## ordered Al₁.₅Ga₀.₅S₃ [P1]
WC results
volume: 21 Å³ per atom

## Cs3AuCl2 [I4/mmm]
r2SCAN results
remark: without LO-TO splitting
highest zone-center phonon: 115 cm⁻¹

## CuHfW [P4/nmm]
AM05 results
formation energy: -0.1 eV per atom

## Gd4O4SeS [C2/m]
PBEsol results
hole mass (harmonic mean over directions): 0.712 m_e
shear modulus (Hill average): 62.63 GPa
Young's modulus (Hill average): 159.6 GPa
highest zone-centre vibration of the computed cell: 494.2 cm⁻¹
largest spin moment on one atom: 6.852 μB
energy of mixing from Gd2O2S and Gd2O2Se in the P-3m1 structure: 5.252 meV/atom

## ordered In₀.₅Al₁.₅NP [P3m1]
r2SCAN results
remark: without LO-TO splitting
highest zone-center phonon: 706 cm⁻¹

## ordered Mg₀.₄Zn₀.₆S₀.₈Se₀.₂ [R3m], cell parameters taken from Mg₂Cd₃S₄Se
r2SCAN results
remark: without LO-TO splitting
highest zone-center phonon: 339 cm⁻¹

## GeNiPtSi [Pmc2₁]
OFR2 results
volume: 14 Å³ per atom

## SiTe2 [Ibam]
HSE06+D3(BJ) results
calculated band gap: 0.8 eV